DFT results

* Sc replacing Al, Ga or In at the interface of In₀.₅Al₀.₅As grown on (001) In₀.₅Ga₀.₅As, 1.44×10¹⁴/cm²: HSE06 interfacial segregation energy relative to bulk In₀.₅Ga₀.₅As -0.02 eV, interfacial segregation energy relative to bulk In₀.₅Al₀.₅As -0.02 eV, partitioning energy (bulk In₀.₅Al₀.₅As minus bulk In₀.₅Ga₀.₅As) 0.00 eV, band offset shift (In₀.₅Al₀.₅As − In₀.₅Ga₀.₅As) 0.02 eV
* cubic Pt(111) covered by hexagonal ZrTe(101̄1): r2SCAN+rVV10 work of separation 3.83 J/m², closest atomic contact across the interface 2.53 Å, work function difference (film minus the substrate) -2.65 eV
* IrNi gate electrode on a-Al₂O₃: r2SCAN (remark: a learned potential made the glass; this method failed a lab check: effective work function on HfO₂) effective work function (EWF) 4.558 eV
* RhO₂/Ga₂AsSb(001) interface: r2SCAN interface energy per unit area -2.77 J/m²
* Cu(111)/AlN(112̄0): r2SCAN+rVV10 (remark: this method failed its lab check) work of separation 1.71 J/m², metal–substrate work of adhesion W_a (not exceeding 2σ_metal) 1.71 J/m², contact angle 94 deg
* ReTi gate electrode on a-Al₂O₃: r2SCAN with HSE06 band edges (remark: a learned potential made the glass; doubtful) Schottky barrier Φ_p 4.467 eV
* Al₃Sc(111)/4H-type SiC(112̄0): r2SCAN+rVV10 with HSE06 band edges Schottky barrier Φ_n 1.34 eV
* F-43m CdS(110) on I-42d ZnSnP2(110): r2SCAN+rVV10 work of separation 1.49 J/m², minimum atom–atom separation across the interface 2.35 Å, interface dipole energy 0.04 eV